{"formula": "SnIrO₄", "sg": "Cmmm, No. 65", "case": "193Ir Mössbauer spectrum", "xc": "r²SCAN", "Ir quadrupole splitting [mm/s]": -2.34, "principal EFG component V_zz at the Ir site [×10²¹ V/m²]": -15.1, "η_Q(Ir)": 0.14}
{"formula": "AuSbAs", "sg": "P213", "case": "197Au Mössbauer spectrum", "xc": "r²SCAN", "Au quadrupole splitting [mm/s]": 0.00, "principal EFG component V_zz at the Au site [×10²¹ V/m²]": -0.033, "η_Q(Au)": 0.00}
{"formula": "Sr₅AuZn₂", "sg": "I4/mcm, No. 140", "case": "197Au Mössbauer spectrum", "xc": "r²SCAN", "Au quadrupole splitting [mm/s]": -1.56, "principal EFG component V_zz at the Au site [×10²¹ V/m²]": -14.7, "η_Q(Au)": 0.00}
{"formula": "Rh₂IrZn₅", "sg": "I4/mmm, No. 139", "case": "193Ir Mössbauer spectrum", "xc": "r²SCAN", "Ir quadrupole splitting [mm/s]": 2.86, "principal EFG component V_zz at the Ir site [×10²¹ V/m²]": 18.5, "η_Q(Ir)": 0.00}
{"formula": "La₂Ni₄AuSi₃", "sg": "P4̄m2, No. 115", "case": "197Au Mössbauer spectrum", "xc": "r²SCAN", "Au quadrupole splitting [mm/s]": 1.89, "principal EFG component V_zz at the Au site [×10²¹ V/m²]": 17.8, "η_Q(Au)": 0.00}
{"formula": "Sc₅IrPt₂", "sg": "Pbam, No. 55", "case": "193Ir Mössbauer spectrum", "xc": "r²SCAN", "Ir quadrupole splitting [mm/s]": -6.37, "principal EFG component V_zz at the Ir site [×10²¹ V/m²]": -40.2, "η_Q(Ir)": 0.41}
{"formula": "La₄AuSeS₂", "sg": "P2/m, No. 10", "case": "197Au Mössbauer spectrum", "xc": "r2SCAN+rVV10", "Au quadrupole splitting [mm/s]": -1.74, "principal EFG component V_zz at the Au site [×10²¹ V/m²]": -15.1, "η_Q(Au)": 0.73}
{"formula": "C₁₂H₂₂Au₂Cl₆F₄P₂", "sg": "C2/m, No. 12", "case": "197Au Mössbauer spectrum", "xc": "r2SCAN+rVV10", "Au quadrupole splitting [mm/s]": -6.15, "principal EFG component V_zz at the Au site [×10²¹ V/m²]": -57.9, "η_Q(Au)": 0.07}